DFT results

DFT (r2SCAN) gives WC-type ZrSe a nearest-neighbour Zr–Se distance of 2.75 angstrom.